{"formula": "hexagonal Zr3B2N2", "sg": "P6_3/mmc", "xc": "r2SCAN meta-GGA", "shear modulus [GPa]": 190, "Young's modulus [GPa]": 455}
{"formula": "hexagonal V4GaSiC2", "sg": "P-6m2", "xc": "r2SCAN meta-GGA", "volume [Å³/atom]": 11}
{"formula": "fluorite-type PtGa2", "sg": "Fm-3m", "xc": "r2SCAN meta-GGA", "shear modulus [GPa]": 23, "Young's modulus [GPa]": 66}
{"formula": "orthorhombic Pt2PdSi", "sg": "Cmcm", "xc": "r2SCAN meta-GGA", "magnetization M [μB/atom]": 0.0}
{"formula": "monoclinic Tb2GaAlO6", "sg": "P2_1/c", "case": "(010) surface, against: GaN", "xc": "HSE06, as a correction to r2SCAN", "remark": "4f levels left out", "ionisation energy calculated with HSE06 [eV]": 7.76, "E_vac − EC (HSE06) [eV]": 0.89}
{"formula": "monoclinic RbSr3Cu12O16", "sg": "C2/m", "xc": "HSE06 hybrid DFT", "volume [Å³/atom]": 14}
{"formula": "rhombohedral BaPd7ClF15", "sg": "R3", "xc": "r2SCAN meta-GGA", "remark": "the magnetic order is undecided", "highest magnetic moment on any atom [μB]": 1.38, "saturation magnetisation μ_0M_s [T]": 0.07, "energy of the lowest non-ferromagnetic order relative to the ferromagnetic state [meV per magnetic atom]": -86}
{"formula": "triclinic MgMo3Se4", "sg": "P1", "xc": "r2SCAN meta-GGA", "formation enthalpy [eV per atom]": -0.8}
{"formula": "alpha-LiFeO2-type LiInO2", "case": "(101) surface", "xc": "r2SCAN meta-GGA", "surface energy σ [J/m2]": 0.9}
{"formula": "bixbyite Al2O3", "sg": "Ia-3", "measured": "Al2O3 (phase not stated): electronic permittivity 3.1 (from n squared)", "xc": "HSE06 hybrid DFT", "ε∞": 3.01, "min ω_opt(Γ) [cm-1]": 248, "highest zone-centre phonon wavenumber with the longitudinal-optical (LO) correction [cm-1]": 892}
{"formula": "tetragonal CuNiO2", "sg": "I4_1/amd", "case": "(001) surface", "xc": "r2SCAN meta-GGA", "ionization energy [eV]": 4.9}
{"formula": "tetragonal Ba3SiTe5", "sg": "P4/ncc", "xc": "SCAN", "density [g/cm3]": 5.26}
{"formula": "Fe3Pd", "sg": "Fm-3m", "case": "(331) surface", "xc": "r2SCAN meta-GGA", "surface energy σ [J/m2]": 2.1}
{"formula": "rhombohedral Ba3BeO4", "sg": "R-3c", "case": "(11-20) surface", "xc": "r2SCAN meta-GGA", "surface energy σ [J/m2]": 0.7}
{"formula": "triclinic Li6Ca3MgP2N8", "sg": "P1", "xc": "r2SCAN meta-GGA", "optical dielectric constant calculated with r2SCAN": 4.45}
{"formula": "KNbN2", "sg": "Pna21", "xc": "r2SCAN meta-GGA", "shear modulus [GPa]": 30, "Young's modulus [GPa]": 76}